When a (111)-oriented surface of Mg$_2$Nb$_2$Ag$_5$In intermetallic in P4mm is calculated with PBEsol, the surface energy is 1.26 J m-2.
When a (001)-oriented surface of TaMo intermetallic in Cmmm is calculated with r2SCAN, the surface energy is 2.95 J m-2.
We ran r2SCAN+rVV10 on a (131)-oriented surface of yttrium beryllium germanide YBeGe$_2$ in Cmcm and found that its surface energy is 0.80 J m-2.
When the (211) surface of GaN in Pm-3n is calculated with r2SCAN, the surface energy is 1.30 J m-2.
When a (112)-oriented surface of magnesium hafnium gallium antimonide MgHf$_9$Ga$_2$Sb$_4$ in I$\bar{4}$2m is calculated with r2SCAN+rVV10, the surface energy is 1.78 J m-2.
When a (130)-oriented surface of P$_2$SSc$_3$ in Immm is calculated with r2SCAN, the surface energy is 0.78 J m-2.
We ran r2SCAN+rVV10 on a (123)-oriented surface of AgCuHgSnTe$_4$ in I$\bar{4}$ and found that its surface energy is 0.45 J m-2.
When a (21$\bar{3}$0)-oriented surface of wurtzite AsB is calculated with r2SCAN, the surface energy is 1.33 J m-2.
We ran r2SCAN on the (2-1-11) surface of Li5Ag4Sb3 in P31m and found that its surface energy is 0.50 J m-2.
We ran PBEsol on a (120)-oriented surface of lithium palladium hydride LiPd$_3$H$_4$ in Pbam and found that its surface energy is 0.89 J m-2.
When a (001)-oriented surface of As$_2$BiCs$_5$Si in Pnma is calculated with r2SCAN, the surface energy is 0.17 J m-2.
We ran PBEsol on the (221) surface of LiMg6N4 in P-43m (remark: perhaps lowered by a distortion) and found that its surface energy is 0.14 J m-2.
When a (201)-oriented surface of orthorhombic CoGeMn is calculated with r2SCAN, the surface energy is 1.58 J m-2.
We ran r2SCAN on a (101)-oriented surface of GeN$_4$TiZn$_2$ in I$\bar{4}$ (remark: may be polar) and found that its surface energy is 2.28 J m-2.
When a (110)-oriented surface of lithium nickel silicide LiNi$_2$Si in Fm$\bar{3}$m (spin-unpolarized) is calculated with r2SCAN, the surface energy is 1.41 J m-2.
We ran r2SCAN on a (332)-oriented surface of tetragonal BMo$_2$ and found that its surface energy is 3.26 J m-2.
We ran r2SCAN on the (001) surface of MgAl3GeN5 in P21 and found that its surface energy is 2.00 J m-2.
When a (112)-oriented surface of O$_{26}$SbTa$_3$Zr$_8$ in C2 is calculated with r2SCAN, the surface energy is 1.63 J m-2.
We ran r2SCAN on the (11-20) surface of Pb6UO12 in R3 (remark: perhaps lowered by a distortion) and found that its surface energy is 0.43 J m-2.
We ran r2SCAN+rVV10 on a (111)-oriented surface of barium cerium sulfide Ba$_2$CeS$_4$ in Pbam and found that its surface energy is 0.66 J m-2.
We ran r2SCAN on the (112) surface of FeNi2Pt in P42/mmc and found that its surface energy is 1.99 J m-2.
When a (100)-oriented surface of zirconium titanium platinum nitride Zr$_3$TiPt$_2$N in Fd$\bar{3}$m is calculated with r2SCAN, the surface energy is 2.29 J m-2.
When a (110)-oriented surface of wurtz-stannite Cu$_2$HgSe$_4$Si is calculated with r2SCAN, the surface energy is 0.20 J m-2.
When a (11$\bar{2}$0)-oriented surface of γ-GaSe in R3m is calculated with r2SCAN+rVV10, the surface energy is 0.84 J m-2.
We ran r2SCAN on a (311)-oriented surface of Sc$_2$ReRu intermetallic in Fm$\bar{3}$m and found that its surface energy is 1.23 J m-2.
When a (001)-oriented surface of TiNi$_{11}$Be$_8$ intermetallic in P4/mmm (spin-unpolarized) is calculated with r2SCAN, the surface energy is 2.78 J m-2.
We ran r2SCAN on a (110)-oriented surface of bismuth niobium oxide BiNbO$_4$ in C2/c and found that its surface energy is 0.46 J m-2.
We ran r2SCAN on the (10-2) surface of Na2BiNbO6 in P21/c and found that its surface energy is 0.91 J m-2.
When the (100) surface of BaI2 in Pa-3 is calculated with r2SCAN (remark: perhaps lowered by a distortion), the surface energy is 0.19 J m-2.
When a (211)-oriented surface of TiRe$_2$Al intermetallic in Fm$\bar{3}$m is calculated with r2SCAN, the surface energy is 2.17 J m-2.
We ran r2SCAN on a (031)-oriented surface of F$_3$GeRb in Pna2$_1$ (remark: perhaps lowered by a distortion) and found that its surface energy is 0.22 J m-2.
When a (010)-oriented surface of indium aluminum bismuth antimonide InAl$_2$BiSb$_2$ in Imm2 is calculated with r2SCAN+rVV10, the surface energy is 0.62 J m-2.